- single Ni adatom on 3% biaxially tensile-strained Cu(100): transition-state theory on r²SCAN+rVV10 (remark: not checked against measurements; the prefactor is assumed, and may be tenfold off) rate per path of exchange with a surface atom (25 °C) 13000 s⁻¹, rate per path of exchange with a surface atom (100 °C) 680000 s⁻¹, rate per path of exchange with a surface atom (250 °C) 6.1e+07 s⁻¹, rate per path of exchange with a surface atom (400 °C) 7.4e+08 s⁻¹